HSE06 hybrid DFT run on diamond cubic silicon, H–Ag complex (H_{i}–Ag_{Si}), total magnetic moment 1 μB for q = -1 and 0 μB for q = -2 (remark: one charge would lose its carrier to a band; this level is far from its measurements; such values missed their lab check) finished: ΔE_rel at q = -1, initial geometry q = -2 = 0.11 eV, Huang–Rhys factor S for relaxation in charge state -1 from the geometry of charge state -2 = 5.7, ħω_eff, charge state q = -1, along the -1/-2 configuration coordinate = 20 meV, ΔE_rel at q = -2, initial geometry q = -1 = 0.11 eV, Huang–Rhys factor S for relaxation in charge state -2 from the geometry of charge state -1 = 5.5, ħω_eff, charge state q = -2, along the -1/-2 configuration coordinate = 20 meV
DD-r2SCAN run on β-silicon nitride in P63/m, No. 176, H–B complex (H_{i}–B_{Si}), N↑ − N↓ equivalent to 1 μB at q = -1 and 0 μB at q = -2, higher-lying local minimum at q = -1 (remark: it has rearranged away from the named sites; one charge is never the lowest (negative U); the pair isn't bound at some charges; such values missed their lab check) finished: ΔE_rel at q = -1, initial geometry q = -2 = 0.94 eV, Huang–Rhys factor S for relaxation in charge state -1 from the geometry of charge state -2 = 11, ħω_eff, charge state q = -1, along the -1/-2 configuration coordinate = 76 meV, ΔE_rel at q = -2, initial geometry q = -1 = 1.01 eV, Huang–Rhys factor S for relaxation in charge state -2 from the geometry of charge state -1 = 11, ħω_eff, charge state q = -2, along the -1/-2 configuration coordinate = 85 meV
DD-r2SCAN run on monoclinic hafnium oxide in P21/c, No. 14, O-site S, 3-coordinate O site, mean O–Hf bond length 2.08 Å, spin-only moments 1 μB (charge +1) and 0 μB (charge 0) (remark: it has rearranged away from the named sites; one charge is never the lowest (negative U); such values missed their lab check) finished: ΔE_rel at q = +1, initial geometry q = 0 = 1.08 eV, Huang–Rhys factor S for relaxation in charge state +1 from the geometry of charge state 0 = 30, ħω_eff, charge state q = +1, along the +1/0 configuration coordinate = 30 meV, ΔE_rel at q = 0, initial geometry q = +1 = 1.50 eV, Huang–Rhys factor S for relaxation in charge state 0 from the geometry of charge state +1 = 39, ħω_eff, charge state q = 0, along the +1/0 configuration coordinate = 34 meV
HSE06 hybrid DFT run on 4H-silicon carbide in P63mc, No. 186, H–N complex (H_{i}–N_{C}), k configuration on the C sublattice, M(q = +2) = 0 μ_B, M(q = +1) = 1 μ_B (remark: a lower electronic state was found; it has rearranged away from the named sites; one charge is never the lowest (negative U); the pair isn't bound at some charges; such values missed their lab check) finished: ΔE_rel at q = +2, initial geometry q = +1 = 2.66 eV
r2SCAN meta-GGA run on alpha-quartz SiO2 in P3221, Zn on Si's site, net spin 0 μB at charge 0 and 1 μB at charge -1 (remark: the spin is unsure; a lower electronic state was found; such values missed their lab check) finished: ΔE_rel at q = 0, initial geometry q = -1 = 0.43 eV, ΔE_rel at q = -1, initial geometry q = 0 = 5.25 eV
r2SCAN meta-GGA run on zinc-blende Si0.5Ge0.5, interstitial C, ordered alloy, total magnetic moment 1 μB for q = +1 and 0 μB for q = 0 (remark: such values missed their lab check) finished: ΔE_rel at q = +1, initial geometry q = 0 = 0.08 eV, Huang–Rhys factor S for relaxation in charge state +1 from the geometry of charge state 0 = 3.4, ħω_eff, charge state q = +1, along the +1/0 configuration coordinate = 25 meV, ΔE_rel at q = 0, initial geometry q = +1 = 0.09 eV, Huang–Rhys factor S for relaxation in charge state 0 from the geometry of charge state +1 = 3.5, ħω_eff, charge state q = 0, along the +1/0 configuration coordinate = 26 meV
r2SCAN meta-GGA run on IGZO (InGaZnO4) in P2/m, No. 10, vacancy–vacancy complex (V_{O}–V_{Ga}), cation-ordered structure, O site coordinated by 2 Ga + 2 Zn (mean distance 1.99 Å), total magnetic moment 1 μB for q = 0 and 0 μB for q = -1 (remark: such values missed their lab check) finished: ΔE_rel at q = 0, initial geometry q = -1 = 0.42 eV, Huang–Rhys factor S for relaxation in charge state 0 from the geometry of charge state -1 = 8.8, ħω_eff, charge state q = 0, along the 0/-1 configuration coordinate = 32 meV, ΔE_rel at q = -1, initial geometry q = 0 = 0.45 eV, Huang–Rhys factor S for relaxation in charge state -1 from the geometry of charge state 0 = 9.4, ħω_eff, charge state q = -1, along the 0/-1 configuration coordinate = 33 meV
HISS run on wurtzite gallium nitride in P63mc, No. 186, vacancy–F complex (V_{Ga}–F_{N}), total magnetic moment 1 μB for q = 0 and 0 μB for q = -1 (remark: such values missed their lab check) finished: ΔE_rel at q = 0, initial geometry q = -1 = 0.71 eV, Huang–Rhys factor S for relaxation in charge state 0 from the geometry of charge state -1 = 16, ħω_eff, charge state q = 0, along the 0/-1 configuration coordinate = 39 meV, ΔE_rel at q = -1, initial geometry q = 0 = 0.75 eV, Huang–Rhys factor S for relaxation in charge state -1 from the geometry of charge state 0 = 16, ħω_eff, charge state q = -1, along the 0/-1 configuration coordinate = 42 meV